Computed values

With DFT (r2SCAN), we obtain for wolframite-type MgWO4 (space group P2/c) a formation energy of -2.7 eV per atom. As measured, MgWO4 (P2/c) has a formation enthalpy of -1515.1 kJ/mol (298 K).
Calculations on the Fe-Ga compound Fe8Ga (space group R-3) with DFT (r2SCAN) yield a formation energy of -0.1 eV per atom.
Calculations on the Zr-Ti-Cu compound ZrTiCu (space group I4mm) with DFT (r2SCAN) yield a formation energy of -0.1 eV per atom.
Calculations on Sr4CoNbO8 (strontium cobalt niobium oxide) (space group Cmmm) with DFT (r2SCAN) yield a formation energy of -2.9 eV per atom.